Computed values

Formula & Space group & Functional & Result \\
\hline
Lu2ZnO4 & C2/m & hybrid DFT (HSE06) & clamped-ion dielectric permittivity ε(∞) 3.63; refractive index 1.91; optical birefringence 0.059; normal-incidence reflectance below the band gap 0.097; electronic polarizability 10.4 Å³ per formula unit \\
BeCdO₂ & I4̄2d, No. 122 & hybrid DFT (HSE06) & clamped-ion dielectric permittivity ε(∞) 3.96; refractive index 1.99; optical birefringence 0.025; normal-incidence reflectance below the band gap 0.110; electronic polarizability 4.91 Å³ per formula unit \\
Ag2HgSiTeSe3 & Cm & r2SCAN and r2SCAN+rVV10 & clamped-ion dielectric permittivity ε(∞) 9.49; refractive index 3.08; optical birefringence 0.132; normal-incidence reflectance below the band gap 0.260; electronic polarizability 37.3 Å³ per formula unit; wavenumber of the highest-lying longitudinal polar phonon 425 cm^-1 \\
TiF3 & C2/c & hybrid DFT (HSE06) & clamped-ion dielectric permittivity ε(∞) 2.36; refractive index 1.54; optical birefringence 0.023; normal-incidence reflectance below the band gap 0.045; electronic polarizability 4.12 Å³ per formula unit \\